{"formula": "BiScSe3", "sg": "Pnma, no. 62", "xc": "HSE06", "calculated E_g (direct) [eV]": 1.77, "calculated E_g^SOC [eV]": 1.25}